DFT results

We ran r²SCAN on the (001) surface of Y2SiS [I41/amd] and found that its work function is 3.80 eV.
We ran r²SCAN on the Zr₂Sc₃N₄ (10-17) surface [R-3m] and found that its work function is 2.66 eV.
We ran r²SCAN on the OsTi₅ (011) surface [C2/m] and found that its work function is 3.42 eV.
When the perovskite OsSrO₃ (210) surface [Pnma] is calculated with r²SCAN, the work function is 4.14 eV.
We ran r²SCAN on the Pb₃Y (111) surface [Pm-3m] and found that its work function is 3.78 eV.
When the In₃ZnMg₄ (104) surface [P4/mmm] is calculated with r²SCAN+rVV10, the work function is 3.89 eV.
When the InNbHf₂ (010) surface [Cmcm] is calculated with r²SCAN+rVV10, the work function is 4.68 eV.
We ran r²SCAN+rVV10 on the CrB-type AlZr (010) surface [Cmcm] and found that its work function is 3.26 eV.
When the Zn₃CoMg₂ (11-20) surface [R-3m] is calculated with r²SCAN, the work function is 4.11 eV.
We ran r²SCAN on the Heusler AlTiCo₂ (210) surface [Fm-3m] and found that its work function is 4.09 eV.
When the PtDySi (101) surface [Pnma] is calculated with r²SCAN, the work function is 3.03 eV.
When the Co₂SmP₂ (001) surface [I4/mmm] is calculated with r²SCAN, the work function is 2.30 eV.
We ran r²SCAN+rVV10 on the Pd₂Y₃ (10-11) surface [R-3] and found that its work function is 3.30 eV.
When the Co₂Er₃Ge₄ (20-3) surface [C2/m] is calculated with r²SCAN, the work function is 3.68 eV.
We ran r²SCAN on the V₂CuTe₄ (103) surface [C2/m] and found that its work function is 5.10 eV.
When the (001) surface of HfCuSi [Pnma] is calculated with r²SCAN, the work function is 4.56 eV.
We ran r²SCAN on the Al₂Cu₅Pd (110) surface [P4/mmm] and found that its work function is 4.78 eV.
When the NbThSi₃ (10-10) surface [P6₃/mmc] is calculated with r²SCAN, the work function is 4.18 eV.
We ran r²SCAN+rVV10 on the Pd₂NiTe₂ (010) surface [Ibam] (spin-restricted) and found that its work function is 4.68 eV.
We ran r²SCAN on the W₃B₂ (010) surface [Cmmm] and found that its work function is 4.71 eV.
We ran r²SCAN on the Hf₃Si (130) surface [Cmcm] and found that its work function is 4.25 eV.
When the La₂B₃C₂ (110) surface [Cmmm] is calculated with r²SCAN, the work function is 1.95 eV.
When the (201) surface of Y4BS3 [Cmmm] is calculated with r²SCAN, the work function is 2.83 eV.
When the TaYN₂ (111) surface [Pnma] is calculated with r²SCAN, the work function is 3.16 eV.